DFT results

At the r²SCAN level, Cu on Ti's site in anatase TiO2 [I41/amd] (net spin 5 μB at charge +2 and 4 μB at charge +1) (remark: the same atoms are lower as another defect; such energies were too low in their lab check) shows a vertical emission energy for recombination of a conduction band electron with the defect in charge state +2 of 1.63 eV. At the DD-r2SCAN level, Ga on Zr's site in monoclinic ZrO2 [P21/c] (net spin 3 μB at charge +2 and 2 μB at charge +1) (remark: the same atoms are lower as another defect; such values missed their lab check) shows a vertical emission energy for recombination of a conduction band electron with the defect in charge state +2 of 4.05 eV. According to DD-r2SCAN, the complex formed by a N-on-O substitution and a Li-on-Zn substitution in monoclinic InGaZnO<sub>4</sub> [P2/m, no. 10] (ordered cation arrangement, at the O site with 2 Ga and 2 Zn nearest neighbours, mean distance 2.03 Å, net magnetization 1 μB in charge state +3 and 2 μB in charge state +2, metastable structure in charge state +3) (remark: it has rearranged away from the named sites; one charge is never the lowest (negative U); such values missed their lab check) has a vertical emission energy for recombination of a conduction band electron with the defect in charge state +3 of 2.12 eV and a vertical photoionisation energy for hole release from charge state +3 of 1.96 eV. According to DD-r2SCAN, the complex formed by a P-on-Si substitution and a C-on-O substitution in alpha-quartz SiO<sub>2</sub> [P3<sub>2</sub>21, no. 154] (spin state with total moment 1 μB for defect charge 0 and 0 μB for defect charge -1) (remark: such values missed their lab check) has a vertical emission energy for recombination of a conduction band electron with the defect in charge state 0 of 2.31 eV, a vertical photoionisation energy for electron release from charge state -1 of 4.87 eV, a vertical emission energy for radiative hole capture at charge state -1 of 5.71 eV and a vertical photoionisation energy for hole release from charge state 0 of 8.27 eV. At the HSE level, the complex formed by an O vacancy defect and a Ga-on-Al substitution in corundum (Al<sub>2</sub>O<sub>3</sub>) (overall spin moment 0 μB when the defect charge is +2, 1 μB when it is +1, metastable arrangement when it is +2) (remark: one charge is never the lowest (negative U); such energies were too low in their lab check) shows a vertical emission energy for recombination of a conduction band electron with the defect in charge state +2 of 3.34 eV, a vertical photoionisation energy for electron release from charge state +1 of 6.51 eV, a vertical emission energy for radiative hole capture at charge state +1 of 1.61 eV and a vertical photoionisation energy for hole release from charge state +2 of 4.77 eV. At the DD-r2SCAN level, a Pd-on-Ga substitution in monoclinic Ga<sub>2</sub>O<sub>3</sub> (on Ga bonded to 6 O at 2.00 Å on average, magnetization 0 μB per cell at charge +1 and 1 μB per cell at charge 0) (remark: such values missed their lab check) shows a vertical emission energy for recombination of a conduction band electron with the defect in charge state +1 of 1.35 eV and a vertical photoionisation energy for electron release from charge state 0 of 3.94 eV. According to DD-r2SCAN, the complex formed by a Zn-on-Ga substitution and a Be-on-Ga substitution in GaN (spin state with total moment 1 μB for defect charge -1 and 0 μB for defect charge -2) (remark: the pair isn't bound at some charges; such values missed their lab check) has a vertical emission energy for recombination of a conduction band electron with the defect in charge state -1 of 1.52 eV, a vertical photoionisation energy for electron release from charge state -2 of 2.89 eV, a vertical emission energy for radiative hole capture at charge state -2 of 0.80 eV and a vertical photoionisation energy for hole release from charge state -1 of 2.17 eV. At the HSE level, the complex formed by Cu at an interstitial site and a Sc-on-Hf substitution in monoclinic HfO<sub>2</sub> [P2<sub>1</sub>/c, no. 14] (overall spin moment 0 μB when the defect charge is 0, 1 μB when it is -1, metastable arrangement when it is 0) (remark: one charge is never the lowest (negative U); the host also self-traps holes; such energies were too low in their lab check) shows a vertical emission energy for radiative hole capture at charge state -1 of 3.91 eV. According to HSE, an Ag-on-In substitution in bixbyite In<sub>2</sub>O<sub>3</sub> (on In bonded to 6 O at 2.18 Å on average, magnetization 0 μB per cell at charge +2 and 1 μB per cell at charge +1) (remark: a lower electronic state was found; such energies were too low in their lab check) has a vertical emission energy for recombination of a conduction band electron with the defect in charge state +2 of 1.14 eV. At the r²SCAN level, a Zn-on-Sn substitution in rutile SnO<sub>2</sub> [P4<sub>2</sub>/mnm, no. 136] (spin state with total moment 1 μB for defect charge -1 and 0 μB for defect charge -2) (remark: such energies were too low in their lab check) shows a vertical emission energy for recombination of a conduction band electron with the defect in charge state -1 of 0.59 eV and a vertical photoionisation energy for hole release from charge state -1 of 1.18 eV. According to r²SCAN, C on O's site in hexagonal La2O3 [P-3m1] (net spin 1 μB at charge +1 and 2 μB at charge 0, in a metastable form at charge 0) (remark: one charge is never the lowest (negative U); the host also self-traps holes; such energies were too low in their lab check) has a vertical emission energy for radiative hole capture at charge state 0 of 2.61 eV. According to HISS, Ir on Ga's site in zinc-blende GaP [F-43m] (net spin 1 μB at charge +1 and 0 μB at charge 0) (remark: the spin is unsure; a lower electronic state was found; such values missed their lab check) has a vertical emission energy for recombination of a conduction band electron with the defect in charge state +1 of 1.53 eV, a vertical photoionisation energy for electron release from charge state 0 of 2.07 eV, a vertical emission energy for radiative hole capture at charge state 0 of 0.47 eV and a vertical photoionisation energy for hole release from charge state +1 of 1.02 eV. At the HSE level, a Te-on-O substitution in ZnO (overall spin moment 0 μB when the defect charge is +4, 1 μB when it is +3, metastable arrangement when it is +3) (remark: the same atoms are lower as another defect; a lower electronic state was found; one charge is never the lowest (negative U); an unsure charge correction; such energies were too low in their lab check) shows a vertical emission energy for recombination of a conduction band electron with the defect in charge state +4 of 0.82 eV and a vertical photoionisation energy for hole release from charge state +4 of 1.72 eV. According to DD-r2SCAN, Bi on Si's site next to interstitial N in diamond cubic Si [Fd-3m] (net spin 0 μB at charge +2 and 1 μB at charge +1) (remark: such values missed their lab check) has a vertical emission energy for recombination of a conduction band electron with the defect in charge state +2 of 0.94 eV and a vertical photoionisation energy for hole release from charge state +2 of 0.20 eV. According to HSE, a Ru-on-In substitution in InP (spin state with total moment 0 μB for defect charge +1 and 1 μB for defect charge 0) (remark: such energies were too low in their lab check) has a vertical emission energy for recombination of a conduction band electron with the defect in charge state +1 of 0.32 eV, a vertical photoionisation energy for electron release from charge state 0 of 0.71 eV, a vertical emission energy for radiative hole capture at charge state 0 of 0.64 eV and a vertical photoionisation energy for hole release from charge state +1 of 1.03 eV. According to DD-r2SCAN, a Sb-on-Y substitution in cubic Y<sub>2</sub>O<sub>3</sub> [Ia-3, no. 206] (on Y bonded to 6 O at 2.28 Å on average, magnetization 1 μB per cell at charge -1 and 0 μB per cell at charge -2) (remark: one charge is never the lowest (negative U); such values missed their lab check) has a vertical emission energy for recombination of a conduction band electron with the defect in charge state -1 of 0.67 eV and a vertical photoionisation energy for electron release from charge state -2 of 2.96 eV. According to HISS, a Re-on-Al substitution in AlN (spin state with total moment 1 μB for defect charge +3 and 2 μB for defect charge +2) (remark: such values missed their lab check) has a vertical emission energy for recombination of a conduction band electron with the defect in charge state +3 of 4.94 eV and a vertical photoionisation energy for hole release from charge state +3 of 1.67 eV. According to DD-r2SCAN, the complex formed by antisite Si on the C sublattice and a Mg-on-Si substitution in 4H-SiC (at the hexagonal Si site and the quasi-cubic C site, total magnetic moment 2 μB (charge +2) and 1 μB (charge +1), metastable state of charge +2) (remark: it has rearranged away from the named sites; one charge is never the lowest (negative U); such values missed their lab check) has a vertical emission energy for recombination of a conduction band electron with the defect in charge state +2 of 1.81 eV, a vertical photoionisation energy for electron release from charge state +1 of 3.18 eV, a vertical emission energy for radiative hole capture at charge state +1 of 0.32 eV and a vertical photoionisation energy for hole release from charge state +2 of 1.69 eV. At the HSE level, antisite Ga on the As sublattice in GaAs (spin state with total moment 0 μB for defect charge 0 and 1 μB for defect charge -1) (remark: the spin is unsure; such energies were too low in their lab check) shows a vertical emission energy for recombination of a conduction band electron with the defect in charge state 0 of 0.45 eV, a vertical photoionisation energy for electron release from charge state -1 of 1.09 eV, a vertical emission energy for radiative hole capture at charge state -1 of 0.26 eV and a vertical photoionisation energy for hole release from charge state 0 of 0.90 eV. According to HISS, a Ni-on-Mg substitution in MgO (spin state with total moment 1 μB for defect charge +1 and 2 μB for defect charge 0) (remark: such values missed their lab check) has a vertical emission energy for recombination of a conduction band electron with the defect in charge state +1 of 4.79 eV and a vertical photoionisation energy for hole release from charge state +1 of 3.02 eV. According to DD-r2SCAN, the complex formed by a Hf-on-Si substitution and a Ge-on-Si substitution in β-Si<sub>3</sub>N<sub>4</sub> [P6<sub>3</sub>/m, no. 176] (spin state with total moment 0 μB for defect charge 0 and 1 μB for defect charge -1) (remark: one charge is never the lowest (negative U); the pair isn't bound at some charges; such values missed their lab check) has a vertical emission energy for recombination of a conduction band electron with the defect in charge state 0 of 0.76 eV, a vertical photoionisation energy for electron release from charge state -1 of 2.88 eV, a vertical emission energy for radiative hole capture at charge state -1 of 4.07 eV and a vertical photoionisation energy for hole release from charge state 0 of 6.19 eV. At the HISS level, a S-on-O substitution in ordered Hf<sub>0.5</sub>Zr<sub>0.5</sub>O<sub>2</sub> [Pc, no. 7] (at an O site coordinated by 2 Hf and 2 Zr (mean distance 2.19 Å), magnetic moment 0 μB in charge state +6 and 1 μB in charge state +5) (remark: it has rearranged away from the named sites; one charge is never the lowest (negative U); an unsure charge correction; a lower structure may be missing; such values missed their lab check) shows a vertical emission energy for recombination of a conduction band electron with the defect in charge state +6 of 1.13 eV and a vertical photoionisation energy for electron release from charge state +5 of 5.69 eV. According to DD-r2SCAN, a Ti-on-B substitution in cubic BAs (overall spin moment 0 μB when the defect charge is +1, 1 μB when it is 0, metastable arrangement when it is 0) (remark: it has rearranged away from the named sites; such values missed their lab check) has a vertical emission energy for recombination of a conduction band electron with the defect in charge state +1 of 0.95 eV, a vertical photoionisation energy for electron release from charge state 0 of 1.28 eV, a vertical emission energy for radiative hole capture at charge state 0 of 0.60 eV and a vertical photoionisation energy for hole release from charge state +1 of 0.93 eV.